Relaxed structures from a DFT study of interstitial Si at the Si core of the Lomer edge dislocation in SiC (F-43m)

They can include metastable forms and reference structures, such as a clean host or a free molecule. Learned potentials proposed many of the starting structures, and made any amorphous part.

The defect in the dipole's cell (C280Si281), relaxed in r2SCAN:
561
Lattice="15.3561 -15.482 -1.5404 15.3562 15.482 1.5401 0 0 12.3218" pbc="T T T"
Si 15.256 -13.837 -0.002
C 13.882 -12.652 0.001
C 16.898 -12.74 -0.002
Si 18.833 -9.461 -0.001
Si 15.742 -9.396 0.001
Si 12.734 -9.31 0.001
Si 9.731 -9.197 0.001
C 20.45 -8.381 -0.002
C 14.273 -8.255 0.001
C 17.318 -8.314 0
C 8.193 -8.18 0.001
C 11.269 -8.193 0.001
Si 6.644 -5.146 0.001
Si 9.72 -5.138 0.001
Si 12.728 -5.048 0.001
Si 15.737 -4.988 0.001
Si 18.83 -4.962 0.001
Si 21.97 -4.895 0.001
Si 25.117 -4.889 0.003
C 8.181 -4.151 0.001
C 5.161 -4.057 0.001
C 11.183 -4.021 0.001
C 14.168 -3.897 0.001
C 17.225 -3.866 0.001
C 20.346 -3.802 0.001
C 26.732 -3.8 0.002
C 23.54 -3.704 0.002
Si 6.837 -0.987 0.001
Si 3.86 -0.876 0.001
Si 9.388 -0.937 0.001
Si 12.263 -0.663 0.001
Si 1.004 -0.62 0.001
Si 15.291 -0.582 0.001
Si 18.379 -0.519 0.001
Si 28.675 -0.529 0.001
Si 21.558 -0.368 0.001
Si 25.515 -0.369 0.001
Si 5.805 1.163 1.426
C 8.707 2.554 1.399
C 15.024 -14.921 1.542
Si 14.06 -11.563 1.541
Si 17.102 -11.646 1.536
C 18.756 -10.583 1.535
C 15.653 -10.49 1.541
C 12.671 -10.365 1.542
Si 8.19 -7.168 1.541
Si 11.27 -7.17 1.541
Si 14.283 -7.185 1.541
Si 17.329 -7.202 1.54
Si 20.446 -7.229 1.539
C 6.644 -6.159 1.541
C 9.734 -6.154 1.54
C 12.772 -6.098 1.54
C 15.791 -6.082 1.541
C 18.876 -6.092 1.541
C 21.994 -6.053 1.542
Si 8.166 -3.138 1.528
Si 5.204 -3.021 1.542
Si 11.108 -2.968 1.532
Si 14.052 -2.815 1.543
Si 17.111 -2.764 1.542
Si 20.265 -2.677 1.542
Si 26.807 -2.677 1.544
Si 23.538 -2.547 1.542
C 6.738 -2.029 1.533
C 9.563 -1.971 1.521
C 12.457 -1.742 1.542
C 15.484 -1.671 1.542
C 18.575 -1.617 1.542
C 28.486 -1.626 1.543
C 21.776 -1.486 1.542
C 25.295 -1.488 1.542
Si 2.926 1.546 1.531
Si 10.348 1.526 1.526
Si 13.423 1.615 1.541
Si 16.466 1.665 1.541
Si 19.462 1.759 1.541
Si 27.623 1.755 1.54
Si 22.26 2.088 1.541
Si 24.829 2.086 1.541
C 4.626 2.599 1.531
C 11.78 2.69 1.54
C 14.844 2.767 1.541
C 17.854 2.835 1.541
C 20.715 3.055 1.542
C 26.376 3.055 1.541
C 23.546 3.327 1.541
Si 6.656 5.913 1.536
Si 12.952 6.063 1.549
Si 16.013 6.095 1.543
Si 19.012 6.173 1.542
Si 22.012 6.285 1.542
C 8.218 7.104 1.544
C 14.449 7.192 1.545
C 17.475 7.228 1.542
C 20.474 7.288 1.542
Si 18.978 10.409 1.542
Si 12.9 10.529 1.544
Si 15.972 10.474 1.542
C 17.522 11.542 1.542
C 14.489 11.607 1.542
C 3.799 -1.861 1.581
Si 9.84 6.014 1.566
C 11.357 7.173 1.559
Si 8.289 3.546 3.029
C 6.623 4.717 3.049
Si 15.29 -13.831 3.08
C 13.902 -12.653 3.081
C 16.946 -12.737 3.08
Si 18.828 -9.465 3.077
Si 15.742 -9.397 3.081
Si 12.733 -9.31 3.082
Si 9.73 -9.197 3.082
C 20.443 -8.389 3.075
C 14.273 -8.255 3.082
C 17.315 -8.315 3.08
C 8.193 -8.18 3.082
C 11.269 -8.192 3.082
Si 6.651 -5.143 3.08
Si 9.721 -5.134 3.077
Si 12.727 -5.046 3.077
Si 15.737 -4.989 3.082
Si 18.83 -4.964 3.082
Si 21.969 -4.897 3.083
Si 25.115 -4.89 3.085
C 5.169 -4.056 3.084
C 8.185 -4.141 3.071
C 11.184 -4.018 3.071
C 14.17 -3.898 3.082
C 17.226 -3.867 3.082
C 20.346 -3.803 3.082
C 26.733 -3.8 3.085
C 23.539 -3.705 3.083
Si 6.994 -1.023 3.078
Si 9.319 -0.963 3.075
Si 4.08 -0.739 3.094
Si 12.221 -0.655 3.081
Si 1.069 -0.611 3.08
Si 15.276 -0.581 3.083
Si 18.373 -0.519 3.082
Si 28.7 -0.526 3.081
Si 21.557 -0.368 3.082
Si 25.523 -0.369 3.082
C 5.749 0.298 3.096
C 10.519 0.414 3.066
C 2.725 0.478 3.082
C 13.616 0.522 3.08
C 16.693 0.576 3.082
C 19.777 0.672 3.082
C 27.304 0.67 3.082
C 22.727 1.07 3.081
C 24.359 1.07 3.082
Si 4.887 3.71 3.059
Si 11.54 3.781 3.082
Si 14.651 3.859 3.082
Si 17.683 3.924 3.081
Si 20.622 4.106 3.082
Si 26.475 4.106 3.081
Si 23.548 4.292 3.081
C 9.842 4.802 3.075
C 13.022 4.943 3.086
C 16.098 5.004 3.083
C 19.072 5.118 3.082
C 22.023 5.279 3.082
C 25.075 5.279 3.082
Si 8.197 8.261 3.085
Si 11.318 8.294 3.095
Si 14.413 8.291 3.088
Si 17.448 8.291 3.084
Si 20.465 8.307 3.083
C 9.746 9.439 3.086
C 12.871 9.413 3.091
C 15.938 9.393 3.087
C 18.954 9.368 3.084
Si 17.603 12.594 3.105
Si 14.589 12.703 3.086
C 16.196 13.775 3.086
C 15.044 -14.916 4.622
Si 14.064 -11.563 4.622
Si 17.11 -11.643 4.622
C 18.755 -10.579 4.622
C 15.657 -10.491 4.622
C 12.673 -10.366 4.622
Si 8.193 -7.166 4.621
Si 11.27 -7.168 4.62
Si 14.282 -7.184 4.621
Si 17.328 -7.204 4.622
Si 20.446 -7.236 4.622
C 6.649 -6.157 4.621
C 9.735 -6.149 4.619
C 12.772 -6.095 4.619
C 15.792 -6.083 4.622
C 18.877 -6.095 4.622
C 21.992 -6.059 4.622
Si 8.185 -3.144 4.616
Si 5.236 -3.017 4.624
Si 11.117 -2.978 4.617
Si 14.049 -2.811 4.622
Si 17.11 -2.764 4.622
Si 20.264 -2.676 4.622
Si 26.816 -2.674 4.622
Si 23.54 -2.547 4.622
C 6.756 -2.04 4.619
C 9.594 -2.001 4.608
C 3.883 -1.796 4.634
C 12.456 -1.74 4.62
C 15.481 -1.669 4.622
C 18.572 -1.617 4.622
C 28.506 -1.62 4.623
C 21.776 -1.486 4.622
C 25.303 -1.486 4.622
Si 6.161 1.393 4.598
Si 10.169 1.455 4.616
Si 3.009 1.571 4.616
Si 13.358 1.605 4.621
Si 16.44 1.664 4.621
Si 19.452 1.759 4.622
Si 27.637 1.757 4.621
Si 22.259 2.087 4.622
Si 24.833 2.087 4.622
C 8.245 2.395 4.59
C 4.748 2.634 4.617
C 11.634 2.666 4.619
C 14.791 2.763 4.621
C 17.834 2.834 4.622
C 20.71 3.054 4.622
C 26.383 3.054 4.622
C 23.547 3.326 4.622
Si 6.639 5.896 4.61
Si 9.781 5.941 4.623
Si 12.926 6.048 4.626
Si 16 6.092 4.623
Si 19.007 6.172 4.622
Si 22.011 6.285 4.622
C 8.197 7.084 4.618
C 11.317 7.132 4.626
C 14.432 7.181 4.625
C 17.467 7.224 4.623
C 20.472 7.287 4.623
Si 18.985 10.409 4.625
Si 12.901 10.53 4.628
Si 15.974 10.472 4.633
C 17.524 11.536 4.642
C 14.493 11.609 4.628
Si 15.289 -13.831 6.164
C 13.902 -12.653 6.162
C 16.946 -12.737 6.164
Si 18.828 -9.465 6.166
Si 15.741 -9.396 6.162
Si 12.733 -9.308 6.162
Si 9.731 -9.196 6.162
C 20.443 -8.389 6.168
C 14.272 -8.253 6.162
C 17.315 -8.316 6.163
C 8.194 -8.178 6.162
C 11.268 -8.19 6.162
Si 6.655 -5.142 6.162
Si 9.726 -5.134 6.162
Si 12.73 -5.047 6.162
Si 15.737 -4.988 6.162
Si 18.83 -4.964 6.162
Si 21.97 -4.897 6.161
Si 25.117 -4.89 6.159
C 5.174 -4.058 6.162
C 8.191 -4.145 6.162
C 11.191 -4.023 6.162
C 14.17 -3.897 6.162
C 17.226 -3.867 6.162
C 20.346 -3.803 6.161
C 26.738 -3.799 6.16
C 23.541 -3.704 6.161
Si 7.023 -1.034 6.162
Si 9.329 -1.001 6.162
Si 4.138 -0.705 6.162
Si 12.21 -0.659 6.162
Si 1.096 -0.6 6.162
Si 15.268 -0.58 6.162
Si 18.369 -0.519 6.162
Si 28.713 -0.524 6.162
Si 21.557 -0.368 6.162
Si 25.527 -0.369 6.162
C 5.86 0.359 6.162
C 10.497 0.396 6.162
C 2.768 0.495 6.162
C 13.599 0.523 6.162
C 16.683 0.577 6.162
C 19.773 0.672 6.162
C 27.313 0.671 6.162
C 22.727 1.069 6.162
C 24.361 1.07 6.162
Si 8.21 3.553 6.162
Si 4.897 3.736 6.162
Si 11.496 3.767 6.162
Si 14.63 3.856 6.162
Si 17.675 3.923 6.162
Si 20.62 4.106 6.162
Si 26.476 4.106 6.162
Si 23.548 4.292 6.162
C 6.604 4.742 6.162
C 9.801 4.775 6.162
C 12.994 4.927 6.162
C 16.086 4.998 6.162
C 19.068 5.116 6.162
C 22.022 5.278 6.162
C 25.075 5.279 6.162
Si 8.19 8.248 6.162
Si 11.304 8.276 6.163
Si 14.408 8.286 6.165
Si 17.448 8.288 6.163
Si 20.468 8.308 6.162
C 9.74 9.431 6.162
C 12.863 9.403 6.163
C 15.936 9.387 6.167
C 18.957 9.365 6.163
Si 17.654 12.631 6.169
Si 14.612 12.713 6.163
C 16.236 13.793 6.164
C 15.024 -14.921 7.702
Si 14.06 -11.563 7.703
Si 17.102 -11.645 7.707
C 18.756 -10.583 7.709
C 15.653 -10.489 7.702
C 12.671 -10.365 7.701
Si 8.194 -7.165 7.702
Si 11.27 -7.168 7.703
Si 14.283 -7.183 7.703
Si 17.329 -7.202 7.703
Si 20.446 -7.23 7.704
C 6.65 -6.157 7.703
C 9.735 -6.149 7.704
C 12.772 -6.095 7.704
C 15.792 -6.082 7.702
C 18.877 -6.092 7.703
C 21.995 -6.054 7.701
Si 8.185 -3.144 7.707
Si 5.235 -3.018 7.7
Si 11.117 -2.978 7.707
Si 14.049 -2.811 7.702
Si 17.11 -2.764 7.701
Si 20.265 -2.676 7.701
Si 26.817 -2.675 7.7
Si 23.541 -2.547 7.701
C 6.756 -2.041 7.704
C 9.594 -2.001 7.716
C 3.883 -1.797 7.689
C 12.456 -1.74 7.704
C 15.481 -1.669 7.701
C 18.573 -1.617 7.701
C 28.506 -1.621 7.701
C 21.777 -1.486 7.701
C 25.304 -1.486 7.701
Si 6.16 1.392 7.726
Si 10.169 1.455 7.708
Si 3.009 1.571 7.708
Si 13.357 1.605 7.703
Si 16.44 1.664 7.702
Si 19.453 1.759 7.702
Si 27.637 1.756 7.703
Si 22.259 2.087 7.702
Si 24.833 2.087 7.702
C 8.245 2.395 7.734
C 4.748 2.634 7.708
C 11.634 2.666 7.704
C 14.791 2.763 7.702
C 17.834 2.834 7.702
C 20.71 3.053 7.702
C 26.383 3.053 7.702
C 23.547 3.325 7.702
Si 6.638 5.896 7.714
Si 9.781 5.94 7.701
Si 12.926 6.047 7.698
Si 16.001 6.09 7.701
Si 19.009 6.172 7.702
Si 22.013 6.285 7.702
C 8.197 7.084 7.706
C 11.317 7.131 7.699
C 14.431 7.178 7.699
C 17.468 7.222 7.701
C 20.474 7.287 7.702
Si 18.992 10.41 7.702
Si 12.907 10.532 7.698
Si 15.985 10.48 7.701
C 14.503 11.613 7.7
C 17.544 11.552 7.701
Si 15.256 -13.837 9.245
C 13.883 -12.652 9.242
C 16.898 -12.74 9.245
Si 18.833 -9.461 9.245
Si 15.742 -9.395 9.242
Si 12.733 -9.309 9.242
Si 9.731 -9.196 9.242
C 20.45 -8.381 9.245
C 14.273 -8.254 9.242
C 17.318 -8.314 9.243
C 8.194 -8.179 9.242
C 11.269 -8.191 9.242
Si 6.651 -5.143 9.244
Si 9.721 -5.134 9.247
Si 12.727 -5.046 9.247
Si 15.737 -4.988 9.242
Si 18.83 -4.962 9.242
Si 21.971 -4.895 9.241
Si 25.119 -4.889 9.239
C 5.17 -4.056 9.24
C 14.169 -3.898 9.242
C 17.225 -3.866 9.242
C 20.347 -3.802 9.242
C 26.736 -3.8 9.24
C 23.541 -3.704 9.241
Si 6.994 -1.023 9.245
Si 9.319 -0.963 9.249
Si 4.079 -0.74 9.23
Si 12.221 -0.655 9.243
Si 1.069 -0.611 9.244
Si 15.276 -0.581 9.241
Si 18.374 -0.519 9.242
Si 28.701 -0.527 9.242
Si 21.558 -0.368 9.242
Si 25.523 -0.37 9.242
C 5.748 0.297 9.227
C 2.725 0.477 9.242
C 13.616 0.522 9.243
C 16.693 0.575 9.242
C 19.777 0.671 9.242
C 27.304 0.669 9.242
C 22.727 1.069 9.242
C 24.359 1.069 9.242
Si 11.54 3.78 9.242
Si 14.651 3.858 9.242
Si 17.684 3.923 9.242
Si 20.623 4.106 9.242
Si 26.475 4.106 9.242
Si 23.549 4.292 9.242
C 9.842 4.801 9.249
C 13.021 4.941 9.239
C 16.099 5.003 9.241
C 19.073 5.118 9.242
C 22.024 5.279 9.242
C 25.075 5.28 9.242
Si 8.198 8.261 9.239
Si 11.319 8.294 9.229
Si 14.414 8.289 9.235
Si 17.451 8.289 9.239
Si 20.47 8.308 9.241
C 9.748 9.439 9.238
C 12.873 9.413 9.233
C 15.94 9.388 9.234
C 18.959 9.366 9.24
Si 17.653 12.631 9.234
Si 14.612 12.711 9.24
C 16.235 13.792 9.24
C 8.185 -4.142 9.253
C 11.184 -4.018 9.253
C 10.518 0.414 9.258
Si 8.288 3.546 9.296
Si 4.886 3.71 9.265
C 6.622 4.717 9.276
C 3.799 -1.861 10.743
C 14.971 -14.928 10.782
Si 14.057 -11.564 10.782
Si 17.097 -11.648 10.782
C 18.765 -10.578 10.782
C 15.652 -10.487 10.782
C 12.67 -10.364 10.782
Si 8.191 -7.167 10.783
Si 11.27 -7.17 10.783
Si 14.284 -7.185 10.783
Si 17.329 -7.2 10.783
Si 20.448 -7.226 10.782
C 6.645 -6.159 10.783
C 9.734 -6.154 10.784
C 12.773 -6.098 10.784
C 15.791 -6.081 10.783
C 18.877 -6.09 10.782
C 21.997 -6.052 10.782
Si 8.166 -3.138 10.796
Si 5.204 -3.021 10.782
Si 11.108 -2.968 10.792
Si 14.052 -2.814 10.781
Si 17.111 -2.764 10.782
Si 20.265 -2.676 10.782
Si 26.808 -2.677 10.781
Si 23.539 -2.547 10.782
C 6.738 -2.029 10.791
C 9.563 -1.971 10.803
C 12.457 -1.742 10.782
C 15.483 -1.671 10.782
C 18.575 -1.617 10.782
C 28.486 -1.627 10.781
C 21.777 -1.486 10.782
C 25.296 -1.488 10.782
Si 2.927 1.545 10.793
Si 10.347 1.525 10.799
Si 13.423 1.615 10.783
Si 16.466 1.664 10.783
Si 19.462 1.759 10.782
Si 27.624 1.755 10.783
Si 22.26 2.088 10.782
Si 24.83 2.086 10.783
C 4.627 2.598 10.793
C 11.78 2.69 10.785
C 14.844 2.767 10.783
C 17.854 2.835 10.782
C 20.716 3.055 10.782
C 26.376 3.055 10.782
C 23.546 3.326 10.782
Si 6.656 5.913 10.788
Si 9.84 6.014 10.758
Si 12.953 6.062 10.775
Si 16.013 6.095 10.781
Si 19.013 6.173 10.782
Si 22.014 6.285 10.782
C 8.218 7.104 10.779
C 11.357 7.173 10.765
C 14.45 7.191 10.778
C 17.475 7.227 10.781
C 20.476 7.288 10.782
Si 18.986 10.408 10.779
Si 12.903 10.53 10.777
Si 15.975 10.471 10.771
C 17.525 11.536 10.762
C 14.495 11.608 10.777
Si 5.806 1.161 10.897
C 8.705 2.554 10.927
C 5.364 0.066 12.323
C 2.606 0.447 12.323
C 10.598 0.414 12.323
C 13.646 0.522 12.323
C 16.706 0.574 12.323
C 19.783 0.67 12.323
C 27.283 0.667 12.323
C 22.725 1.071 12.323
C 24.353 1.069 12.323
Si 7.684 1.538 12.324
Si 4.889 3.699 12.323
Si 8.55 3.816 12.323
Si 11.614 3.805 12.323
Si 14.681 3.862 12.323
Si 17.695 3.924 12.323
Si 20.627 4.107 12.323
Si 26.474 4.106 12.323
Si 23.55 4.292 12.323
C 6.69 4.746 12.323
C 9.993 4.966 12.323
C 13.069 4.962 12.323
C 16.118 5.009 12.323
C 19.08 5.12 12.323
C 22.026 5.28 12.323
C 25.075 5.28 12.323
Si 8.204 8.265 12.323
Si 11.322 8.296 12.322
Si 14.417 8.292 12.322
Si 17.451 8.291 12.322
Si 20.466 8.307 12.322
C 9.751 9.441 12.322
C 12.874 9.413 12.322
C 15.941 9.393 12.32
C 18.956 9.369 12.321
Si 17.603 12.593 12.299
Si 14.589 12.702 12.32
C 16.196 13.774 12.318
